DFT results

* Cd4SeS3 (space group I-42m), Cl on S's site: a hydrogen-like model (on r2SCAN's band mass) (remark: a hydrogen-like estimate) dopant donor level below the CBM 0.02 eV, distance of the deepest charge transition level from the closer band edge 0.02 eV
* P-phase NaNbO3 (space group Pbcm, no. 57), F_O: a hydrogen-like model (on r2SCAN's band mass) (remark: a hydrogen-like estimate) dopant donor level below the CBM 0.00 eV, distance of the deepest charge transition level from the closer band edge 0.00 eV